InGaN2 in P3m1 by MACE-MPA-0 (machine-learned potential) -> incompressibility 117 GPa
AlAs4GaIn2 in #111, at the lattice parameters of In2GaAlSb4 by MACE-MPA-0 (machine-learned potential) -> incompressibility 20 GPa
CMoNRu in #187 by MACE-MPA-0 (machine-learned potential) -> incompressibility 288 GPa
MnRh in #221 by GGA-PBEsol -> incompressibility 207 GPa
K3SbTe4 in #217 by MACE-MPA-0 (machine-learned potential) -> incompressibility 10 GPa
N8Nb5Ta3 in #156 by MACE-MPA-0 (machine-learned potential) -> incompressibility 405 GPa
zinc-blende GeSn by WC -> incompressibility 53 GPa
Cu3Ni in #221 by PW91 -> incompressibility 161 GPa
Hf2TiMoSi4 in Pm by SevenNet-l3i5 (machine-learned potential) -> incompressibility 176 GPa
GaAlP2 in P3m1 by revPBE -> incompressibility 77 GPa
N3Sc2Y in #12 by PET-OMat-S (machine-learned potential) -> incompressibility 176 GPa
CoFe3Ni4Pd4 in #25 by MACE-MPA-0 (machine-learned potential) -> incompressibility 181 GPa
CdPbSSe in #160 by MACE-MPA-0 (machine-learned potential) -> incompressibility 49 GPa
Cd3SeTe3Zn in #160 by PET-OMat-S (machine-learned potential) -> incompressibility 38 GPa
HfMoS4 in P-6m2 by LDA -> incompressibility 60 GPa
Mo2S3Te in #44 by SevenNet-0+D3(BJ) (machine-learned potential) -> incompressibility 59 GPa
Mg6Se5Te in #156 by r²SCAN -> incompressibility 47 GPa
AgGdPb in #194 by SevenNet-l3i5 (machine-learned potential) -> incompressibility 60 GPa
Al3As3GaSb in #160 by PET-MAD-S 1.6+D3(BJ) (machine-learned potential) -> incompressibility 64 GPa
Al2As4Ga3Sb in #160 by MACE-MPA-0 (machine-learned potential) -> incompressibility 64 GPa
Al4Se3S in P3m1 by MACE-MPA-0+D3(BJ) (machine-learned potential) -> incompressibility 39 GPa
FeMg3Te4 in #115 by PET-OMat-S (machine-learned potential) -> incompressibility 37 GPa
BaBe3O4 in #190 by revPBE -> incompressibility 125 GPa
Li2O6SbTa in #83 by PET-OMat-S (machine-learned potential) -> incompressibility 151 GPa